Compound	Space group	Case	Theory	Surface energy σ [J m⁻²]
monoclinic SnPb3SSe3(010) slab	Cm	slab thickness = 8.5 Å	hybrid DFT (HSE06)	0.19